Simulation summary

Task: estimate the r2SCAN result for IrZr₅Te₃ [#12].
Answer: bulk modulus 80 GPa

Q: What does r2SCAN give for PbBAsO₅ [#144]?
A: The electronic permittivity by r2SCAN is 3.70.